Calculated properties

formula, symmetry, case, experiment, functional, remark, result
monoclinic zirconium oxide, -, titanium interstitial defect, -, DD-RSH-CAM, a lower state may be missing; less sure for a partly filled d or f shell; this method missed its lab check, (-2/-1) CTL above the VBM 5.88 eV; (-2/-1) CTL below the CBM 0.41 eV
zinc-blende cadmium(II) sulfide, F4̄3m, phosphorus on the cadmium site, -, G0W0 from r²SCAN + r²SCAN relaxation energies, an unsure finite-size correction; not converged with the cell's size; not checked against measurements, (+1/+3) CTL above the VBM 1.08 eV
c-boron nitride, -, "defect pair of a hydrogen interstitial defect and a vacancy on the boron sublattice, most stable geometry for each charge state", -, r²SCAN, not checked against measurements, (-2/-1) CTL above the VBM 2.08 eV; pressure coefficient of the energy separation from the VBM up to the (-1/-2) level 4 meV/GPa; pressure derivative of the (-1/-2) level depth below the conduction-band minimum -1 meV/GPa
Co_Mo point defect in suspended monolayer 2H-MoS₂, -, -, -, r²SCAN+rVV10 with spin–orbit coupling, such values missed their lab check, (+1/+2) CTL above the VBM -0.64 eV; (+1/+2) CTL below the CBM 2.37 eV; ε(+2/+1) − E_vac -6.76 eV; (0/+1) CTL above the VBM 0.23 eV; (0/+1) CTL below the CBM 1.50 eV; ε(+1/0) − E_vac -5.90 eV
orthorhombic tritantalum pentanitride, -, "iron on the tantalum site, 4c site, 6-fold coordinated by nitrogen, average site–N distance 2.08 Å", -, r²SCAN with HSE06 band edges, less sure for a partly filled d or f shell; this method missed its lab check, (-2/+4) CTL above the VBM 1.03 eV; (-2/+4) CTL below the CBM 1.24 eV
Ni-for-Se substitution in a freestanding monolayer of InSe, -, -, -, HSE06, the same atoms are lower as another defect; such values missed their lab check, (0/+1) CTL above the VBM 0.74 eV; (0/+1) CTL below the CBM 1.53 eV; ε(+1/0) − E_vac -5.70 eV; (-1/0) CTL above the VBM 2.02 eV; (-1/0) CTL below the CBM 0.25 eV; ε(0/-1) − E_vac -4.42 eV
monoclinic hafnium dioxide, P2₁/c, "defect pair of a hydrogen interstitial defect and a vacancy on the hafnium sublattice, most stable geometry for each charge state", -, HSE06, not checked against measurements, (-3/-1) CTL above the VBM 1.79 eV; pressure coefficient of the energy separation from the VBM up to the (-1/-3) level 17 meV/GPa; pressure derivative of the (-1/-3) level depth below the conduction-band minimum -17 meV/GPa
wurtzite cadmium(II) selenide, P6₃mc, tin on the selenium site, -, r²SCAN+rVV10 with HSE06 band edges, "spin-orbit coupling matters here, and is left out; an unsure finite-size correction", (+2/+4) CTL above the VBM 0.36 eV; (+2/+4) CTL below the CBM 1.22 eV
α-gallium mononitride, -, "gold interstitial defect, spin state with total moment 0 μB for defect charge +1 and 1 μB for defect charge 0, metastable form of the defect at charge +1", -, DD-r²SCAN, -, (0/+1) CTL above the VBM 3.14 eV; (0/+1) CTL below the CBM 0.55 eV
zinc-blende GeSi, -, gallium on the silicon site, -, HSE06, may be too deep; not checked against measurements, (-1/0) CTL above the VBM 0.15 eV; (-1/0) CTL below the CBM 0.94 eV
beta-trisilicon tetranitride, P6₃/m, "selenium on the nitrogen site, N site surrounded by 3 Si atoms averaging 1.74 Å away, m_tot(q = +1) = 0 μB, m_tot(q = 0) = 1 μB, q = 0 not in its ground-state configuration", -, HSE06, one charge is never the lowest (negative U), (0/+1) CTL above the VBM 4.55 eV; (0/+1) CTL below the CBM 1.22 eV
borosilicate glass with 4 B per 15 Si and one extra In atom, -, averaged over the lowest-energy site in each cell, -, PBEsol on r²SCAN geometries, not checked against measurements; the glass is a bond-switching model, (0/+1) CTL above the VBM 4.42 eV
zinc-blende aluminium antimonide, -, arsenic interstitial defect, -, DD-RSH-CAM, "a lower state may be missing; spin-orbit coupling matters here, and is left out; a charge may not be stable; this method missed its lab check", (0/+1) CTL above the VBM 0.63 eV; (0/+1) CTL below the CBM 1.16 eV; (-1/0) CTL above the VBM 0.73 eV; (-1/0) CTL below the CBM 1.07 eV
K adsorbed on free-standing single-layer 2H-WSe₂, -, -, -, rev-vdW-DF2, "a shallow level, mostly set by the cell's size; depends on the cell's size; such values missed their lab check", (0/+1) CTL above the VBM 1.22 eV; (0/+1) CTL below the CBM 0.37 eV; ε(+1/0) − E_vac -4.09 eV
B-Ta2O5, C2/c, Cd on Ta's site, -, DD-RSH-CAM, a charge may not be stable, (+2/+3) CTL above the VBM 1.51 eV; (+2/+3) CTL below the CBM 4.14 eV; (+1/+2) CTL above the VBM 1.65 eV; (+1/+2) CTL below the CBM 4.00 eV
substitutional Pb on the Sn site in freestanding 1T-SnS₂ monolayer, -, -, -, HSE06, the defect holds the carrier little better than the perfect sheet does; one charge is never the lowest in HSE06 (negative U); such values missed their lab check, (0/+1) CTL above the VBM -0.13 eV; (0/+1) CTL below the CBM 2.65 eV; ε(+1/0) − E_vac -7.57 eV
diamond cubic elemental silicon, Fd3̄m, "defect pair of substitutional indium and substitutional gallium, most stable geometry for each charge state", -, r²SCAN, -, (-1/0) CTL above the VBM 0.41 eV; pressure coefficient of the energy separation from the VBM up to the (0/-1) level -5 meV/GPa; pressure derivative of the (0/-1) level depth below the conduction-band minimum -13 meV/GPa
wurtzite indium mononitride, P6₃mc, chlorine interstitial defect, -, r²SCAN with HSE06 band edges + a hydrogenic model with r²SCAN's band mass, an unsure finite-size correction; a lower state may be missing; this method missed its lab check, (0/+1) CTL above the VBM 0.67 eV; (0/+1) CTL below the CBM 0.01 eV
4H-carborundum, -, "beryllium on the silicon site, at a hexagonal (h) Si lattice site, total spin moment 1 μB in the -1 charge state and 0 μB in the -2 charge state", "SiC (phase not stated): defect level above the valence band 0.42 eV (for Be, Hall mobility, acceptor, one of two levels of double acceptor, simplified analysis, Hall measurements)", DD-r²SCAN, -, (-2/-1) CTL above the VBM 1.31 eV; (-2/-1) CTL below the CBM 2.19 eV
lead zirconate titanate 50/50 (Pb₂ZrTiO₆), R3m, "indium on the lead site, Wyckoff 3a site, 9-fold coordinated by O, mean neighbour distance 2.77 Å", -, HSE06, the host's gap is unsure; not checked against measurements, (-1/+1) CTL above the VBM 2.15 eV; (-1/+1) CTL below the CBM 1.78 eV
an extra Zn atom in amorphous SiO2 with one OH group to six Si, -, mean over cells' lowest sites, -, r²SCAN+rVV10 on r²SCAN geometries, not checked against measurements; the glass is a bond-switching model, (0/+2) CTL above the VBM 2.45 eV
Bi-for-Se substitution in suspended single-layer SnSe with puckered (phosphorene-like) structure, -, -, -, dielectric-dependent range-separated hybrid r²SCAN, such values missed their lab check, (0/+1) CTL above the VBM 0.60 eV; (0/+1) CTL below the CBM 1.59 eV; ε(+1/0) − E_vac -4.48 eV; (-1/0) CTL above the VBM 0.88 eV; (-1/0) CTL below the CBM 1.31 eV; ε(0/-1) − E_vac -4.21 eV
A-lanthanum(III) oxide, -, "oxygen self-interstitial, most stable geometry for each charge state", -, DD-r²SCAN, not checked against measurements, (-2/0) CTL above the VBM 2.64 eV; pressure coefficient of the energy separation from the VBM up to the (0/-2) level -16 meV/GPa; pressure derivative of the (0/-2) level depth below the conduction-band minimum 19 meV/GPa
zinc-blende gallium monoarsenide, F4̄3m, barium on the gallium site, -, G0W0 from r²SCAN + r²SCAN relaxation energies, "spin-orbit coupling matters here, and is left out; not converged with the cell's size; not checked against measurements", (-1/0) CTL above the VBM 0.67 eV
alpha-Ga2O3, R-3c, N on O's site, -, DD-RSH-CAM, an unsure finite-size correction; the host's gap may be too wide; this method missed its lab check, (+3/+5) CTL above the VBM 2.53 eV; (+3/+5) CTL below the CBM 3.38 eV
hafnium zirconate (HfZrO₄), Cmmm, zinc on the zirconium site, -, r²SCAN with HSE06 band edges + a polaron self-interaction correction, the host's gap may be too narrow; the carriers probably lie mostly on the host's atoms, (-1/+2) CTL above the VBM 0.77 eV; (-1/+2) CTL below the CBM 4.53 eV; (-2/-1) CTL above the VBM 0.89 eV; (-2/-1) CTL below the CBM 4.41 eV
HfSiO4, I41/amd, "Ti on Hf's site, in its lowest form at each charge", -, HSE06, not checked against measurements, (-2/-1) CTL above the VBM 6.37 eV; pressure coefficient of the energy separation from the VBM up to the (-1/-2) level 46 meV/GPa; pressure derivative of the (-1/-2) level depth below the conduction-band minimum -22 meV/GPa
wurtzite aluminium nitride, P6₃mc, arsenic on the nitrogen site, -, HSE06, a charge may not be stable; an unsure finite-size correction; the host's gap may be too narrow, (+3/+6) CTL above the VBM 0.25 eV; (+3/+6) CTL below the CBM 5.35 eV
Nb-for-Mo substitution in a freestanding monolayer of MoSi₂N₄, -, -, -, dielectric-dependent range-separated hybrid r²SCAN, such values missed their lab check, (-1/0) CTL above the VBM 0.86 eV; (-1/0) CTL below the CBM 1.99 eV; ε(0/-1) − E_vac -5.17 eV
interstitial Zn in amorphous ZrO₂, -, averaged over the lowest-energy site in each cell, -, r²SCAN, "not checked against measurements; a learned potential made the glass; charge or spin leaves the guest in some cells; a charge between them is left out, as it didn't stay on the guest", (0/+2) CTL above the VBM 3.38 eV
B1 magnesium monoxide, -, zinc interstitial defect, -, r²SCAN with HSE06 band edges, a lower state may be missing; the host's gap may be too narrow, (+1/+2) CTL above the VBM 4.99 eV; (+1/+2) CTL below the CBM 1.55 eV; (0/+1) CTL above the VBM 5.35 eV; (0/+1) CTL below the CBM 1.19 eV
an adatom of O on free-standing monolayer 1T-ZrS2, -, -, -, dielectric-dependent range-separated hybrid r²SCAN, the same atoms are lower as another defect; no stable state was found at the charge between them; such values missed their lab check, (-2/0) CTL above the VBM 2.40 eV; (-2/0) CTL below the CBM 0.46 eV; ε(0/-2) − E_vac -5.10 eV